Calculated properties

NbWMn4GaGe (R3m) | r2SCAN+rVV10 | maximum atomic magnetic moment μ_max 3.27 μB | saturation magnetization 1.08 T | magnitude of the spin polarization at the Fermi level 11 % | energetic preference for ferromagnetism over the lowest-lying alternative ordering 112 meV per magnetic atom
NiO5PSb (P-1) | r2SCAN+U+rVV10 (remark: the magnetic order is undecided) | maximum atomic magnetic moment μ_max 1.70 μB | saturation magnetization 0.24 T | energetic preference for ferromagnetism over the lowest-lying alternative ordering 0.0 meV per magnetic atom
Ag3F12Fe3O3Sc2 (R32) | r2SCAN meta-GGA | maximum atomic magnetic moment μ_max 3.73 μB | saturation magnetization 0.00 T | energetic preference for ferromagnetism over the lowest-lying alternative ordering -269 meV per magnetic atom
LiMn2O4 (P4_332) | r2SCAN+U | maximum atomic magnetic moment μ_max 4.16 μB | saturation magnetization 0.33 T | energetic preference for ferromagnetism over the lowest-lying alternative ordering -25 meV per magnetic atom